Calculated properties

With HISS, we obtain for YSc4AlN6(100) surface in C2/m, No. 12 (thickness t = 4.7 Å) an ionization potential of 3.07 eV.
Calculations on CsAgCdTe2(100) surface in I-4m2, No. 119 (thickness t = 6.8 Å) with N12-SX yield an electron affinity of 3.00 eV.